DFT results

Compound  Symmetry  Method  Calculated band gap [eV]
MgNbCu2  Fm-3m  r2SCAN  0.00